First-principles data

- the gas-phase reaction HfI4 + B(OH)(OSiH3)2 → Hf(OB(OSiH3)2)I3 + HI, second reactant: a molecular model of boron's hydroxyl; surface modeled: silica: ωB97M-V//ωB97X-D3(BJ) (remark: not checked against measurements; the new group bends back onto the metal, which a surface may not allow) Gibbs free energy of the products relative to the reactants at 100 °C and 1 bar -14.2 kJ mol⁻¹, Gibbs free energy of the products relative to the reactants at 200 °C and 1 bar -11.6 kJ mol⁻¹, Gibbs free energy of the products relative to the reactants at 300 °C and 1 bar -9.2 kJ mol⁻¹, Gibbs free energy of the products relative to the reactants at 400 °C and 1 bar -6.7 kJ mol⁻¹
- gas-phase reaction Si(CH3)2(N(CH3)2)2 + SiH3NHSiH3 → Si(CH3)2(N(CH3)2)(N(SiH3)2) + HN(CH3)2, second reactant: a molecular model of an imide bridge; surface modeled: silicon nitride: ωB97M-V//ωB97X-D3(BJ) (remark: not checked against measurements) Gibbs free energy of the products relative to the reactants at 100 °C and 1 bar -17.6 kJ mol⁻¹, Gibbs free energy of the products relative to the reactants at 200 °C and 1 bar -17.5 kJ mol⁻¹, Gibbs free energy of the products relative to the reactants at 300 °C and 1 bar -17.4 kJ mol⁻¹, Gibbs free energy of the products relative to the reactants at 400 °C and 1 bar -17.5 kJ mol⁻¹